{"formula": "ZnCd2Te3", "sg": "#44", "case": "(010) surface, 20.2 Å thick layer", "xc": "RPBE", "E_vac − E_CBM [eV]": 3.97}